DFT results

formula; space group; theory; remark; mean density of states in a window of roughly ±0.4 eV centred on E_F [states/eV per atom]
ordered Hf₁.₅Ti₀.₅AlC; P3m1; r²SCAN; -; 0.309
W₂TaSnS₈ (tungsten tantalum tin sulfide); P-6m2; LDA; -; 0.250
Co₄GaGe₃ (cobalt gallium germanide); Pmc2₁; MS2; -; 0.721
pyrite-type OsS₂; -; PBEsol; doubtful; 0.057